[r2SCAN+rVV10] HfAl₂O₅ in the amorphous state, reaction Hf-O + H2 → Hf-H + H-O of one molecule with one Hf-O bond, at one 2.11 Å bond picked as typical, with the attacked Hf bonded to 7 O, and the leaving O to 2 Al and 1 Hf at angles of 100° and 101° to the bond, in the product (remark: a learned potential made the glass; other bonds change too; the attacked bond doesn't fully break): q_Bader(attacked Hf) = 2.57 e, Bader effective charge of the departing O atom = -1.46 e, q_Bader(attacking H of the molecule) = -0.66 e, QTAIM charge of the transferred H atom = 0.62 e